Calculated properties

According to r²SCAN+rVV10, KZr2Se6 (Immm) has a CIE 1976 lightness of 66, a CIE 1976 a* coordinate of 1, a b* value of 13 and a CIE 1976 a,b chroma of 13.
According to r²SCAN, Zr6C2O (#58) has an optical reflectivity R at 450 nm of 40 %, an optical reflectivity R at 550 nm of 41 %, an optical reflectivity R at 633 nm of 48 % and an optical reflectivity R at 650 nm of 49 %.
At the r²SCAN level, Hf2Te (#12) shows a C46 of -0.2 GPa.
According to r²SCAN, Cu2Ni3Ge2 (#166) has a minimum nickel–germanium bond distance d_min of 2.29 Å and a minimum nickel–copper bond distance d_min of 2.52 Å.
According to r²SCAN shifted to the HSE06 gap, Nb7LiO12 (#14) has a 589 nm refractive index along an indicatrix axis inclined at 6° to a of 2.13, a principal refractive index at 589 nm (axis nearly normal to the ab plane) of 2.82 and a real part of the refractive index for E ∥ b at 589 nm of 3.09.
At the HSE level, LaSO4Br (#12) shows a computed band gap E_g of 4.81 eV.
According to r²SCAN+rVV10, potassium tetraiodopalladate (#139) has a computed minimum direct band gap of 1.19 eV and a computed band gap with SOC of 0.95 eV.
At the r²SCAN+U+rVV10 shifted to the HSE06 gap level, NaFe2I2Br6 (P-1) shows a RI (long-wavelength limit) of 2.04, a high-frequency relative permittivity of 4.18, a real refractive index (589 nm) of 2.42, a birefringence in the long-wavelength limit of 0.293, a birefringence at 589 nm of 0.695 and a direct optical absorption onset E_onset at 1 μm⁻¹ of 1.52 eV.
According to r²SCAN shifted to the HSE06 gap, CoLiRb2H6 (#164) has a direct optical absorption onset E_onset at 1 μm⁻¹ of 4.82 eV, a computed absorption onset relative to the band gap of 0.17 eV, a direct optical absorption onset E_onset at 10 μm⁻¹ of 6.46 eV, a direct-transition absorption coefficient α(589 nm) of 0.00 per μm and a η_max of an ideal 0.5 μm thick solar cell (direct transitions only) of 0.0 %.
At the r²SCAN+U+rVV10 level, MoCsBr6 (#15) shows a hole effective mass at 2 degrees from the direction perpendicular to the bc plane of 4.3 m₀ and an effective mass of holes in the plane normal to that direction of 2.3 m₀.
At the r²SCAN level, 119Sn Mössbauer spectroscopy of Sn2NiCa2 (#59) shows a mean IS (vs. CaSnO3 or SnO2) of 1.91 mm/s.
At the r²SCAN level, Rh2ScSb (#123) shows a D(E_F) with spin-orbit interaction of 0.75 per eV per atom.
According to r²SCAN, diyttrium carbide (#194) has an average Bader charge of Y of 1.25 e and an average Bader charge of C of -2.40 e.
At the r²SCAN level, Al2Rh4MgSc (#123) shows an average Bader volume of Sc of 9.1 Å^3, an average Bader volume of Mg of 4.8 Å^3, an average Bader volume of Rh of 21.7 Å^3 and an average Bader volume of Al of 6.7 Å^3.
At the r²SCAN level, Zr3Sr4O10 (#61) shows an average Bader charge of Sr of 1.60 e, an average Bader charge of Zr of 2.64 e and an average Bader charge of O of -1.43 e.
According to r²SCAN, strontium carbide (#71) has a formation energy of -0.13 eV/atom. In the lab, SrC2 (I4/mmm) shows a formation enthalpy of -18 kcal/mol (298 K).